Calculated properties

Crystal  Space group  Case  Functional  Defect formation energy for a midgap Fermi level, minimized over the allowed atomic chemical potentials [eV]
ordered Ga₀.₅Al₁.₅Te₃  #1  substitutional Be on the Al site (BeAl)  the study of a defect (r²SCAN, against HSE06's band edges, with one trapped carrier's self-interaction removed)  0.02
Sr₃Pd₂O₅  #71  H at an interstitial site (Hᵢ)  the study of a defect (r²SCAN, against HSE06's band edges)  0.22